First-principles data

HSE06 on r²SCAN+rVV10 geometries predicts that Pca2₁ Hf0.5Zr0.5O2 with 6.25% Ti on the cation sites (in-plane lattice fixed to the polar phase's (111) plane at -2% biaxial strain, most stable orientation of this phase, one Hf15Zr15Ti2O64 special quasirandom structure) (remark: not checked against measurements) has a HOMO offset relative to the polar Pca2_1 film, with levels aligned at the anions of 0.00 eV and a conduction band minimum relative to that of the polar Pca21 film (aligned at the anions) of 0.00 eV.